[LAK on r2SCAN geometries] underdense amorphous InGaZnO4 of density 4.75 g/cm³, O atom (neighbours Zn at 1.89 Å (which has 3 O), Zn at 1.96 Å (4 O), In at 2.08 Å (3 O); 4.04 Å from the defect) at an O vacancy (charge +1; the missing O was bonded to 2 In and 1 Zn; nearest metals In at 2.1 Å, Zn at 2.5 Å, In at 2.5 Å, Ga at 3.1 Å and Ga at 3.6 Å) (remark: a learned potential made the glass; this form is never the stable one in HSE06): atomic s spin population ρ_s in the PAW sphere = 0.006 electrons, p component of the local spin magnetization in the PAW sphere = 0.062 electrons
[GGA-PBEsol] tetragonal polymorph of Hf0.5Zr0.5O2 (P42/nmc) with titanium replacing 6.25% of the host cations, polar-phase (001) in-plane lattice, ε_∥ = 0%, this phase in its lowest-energy epitaxial orientation, single quasirandom Hf15Zr15Ti2O64 supercell (remark: not checked against measurements): shortest pseudocubic lattice parameter = 5.014 angstrom, intermediate pseudo-cubic cell parameter = 5.058 angstrom, longest cell edge in the pseudocubic setting = 5.234 angstrom
[rev-vdW-DF2] SiF2I* -> SiF2* + I* on IrSi(011) with Si termination, in the b < a < c setting (remark: this method missed its lab check): forward barrier E_a,fwd, referenced to the adsorbed reactant = 0.04 eV
[ωB97M-V//ωB97X-D3(BJ)] dissociative electron attachment to gas-phase CH2=NH giving H⁻ + HCNH, parent molecule: methanimine (remark: not checked against measurements): thermochemical onset at 0 K = 3.29 eV
[r²SCAN] GaN (space group P63mc), wurtzite structure, in compression along [2-1-10], other stresses relaxed (remark: past the peak, where the crystal may have given way; past the first instability in r2SCAN): compressive load per unit instantaneous area at 28% axial shortening = 154.0 GPa
[HSE] C dangling bond (backed by three C, a C on a Si site of the top layer) with added F near the interface of SiO2 on the polar faces of 4H-SiC (model 4), 1.1 Å deep in 4H-SiC, interface 1, Si-face (0001) 4H-SiC/SiO2 (remark: one site in one model; the site was built around H, so may be tight; a lower structure may be missing; not checked against measurements): binding energy (positive if bound) relative to interstitial F 7.2 Å into the 4H-SiC (Fermi level at the VBM of 4H-SiC) = 2.81 eV, binding energy (positive if bound) relative to interstitial F 7.2 Å into the 4H-SiC (Fermi level at mid-gap of 4H-SiC) = 4.80 eV, binding energy (positive if bound) relative to interstitial F 7.2 Å into the 4H-SiC (Fermi level at the CBM of 4H-SiC) = 3.23 eV
[r²SCAN] Σ7 (41-50) twin boundary in WC-type TaN (remark: not checked against measurements): bulk cleavage energy on the grain boundary planes = 6.55 J m⁻²
[LAK on r2SCAN geometries] amorphous gallium zinc oxide with an atomic Ga:Zn ratio of 2:1, Ga atom (bonded to 5 O; 3.55 Å from the defect) at an O vacancy (charge 0; the missing O was bonded to 1 Ga and 2 Zn; nearest metals Zn at 1.3 Å, Ga at 1.8 Å, Zn at 2.8 Å, Ga at 3.0 Å and Zn at 3.1 Å) (remark: such values missed their lab check; a learned potential made the glass; includes a lasting rearrangement of the glass; the sign means little, as η is near 1): ⁷¹Ga quadrupole coupling C_Q (eQV_zz/h) = -15.6 MHz